DFT results

crystal & case & functional & remark & initial-state chemical shift of the O 1s binding energy from its mean in the defect-free film [eV] & initial-state O 1s core-level binding energy shift relative to the same atom in the defect-free structure [eV] \\
\hline
a-InGaZnO4 at a low density of 5.53 g/cm³ & O atom (bonded to 3 In and 1 Ga; 3.66 Å from the defect) at interstitial H (charge +1; as a hydroxyl; nearest metals In at 2.6 Å, In at 2.6 Å, In at 2.7 Å, Ga at 2.8 Å and Ga at 2.8 Å) & r²SCAN & not checked against measurements; a learned potential made the glass; includes a lasting rearrangement of the glass; without the cell's charged background, about 0.2 eV higher per unit of positive charge; with the core hole its sign may differ & 0.71 & 0.09 \\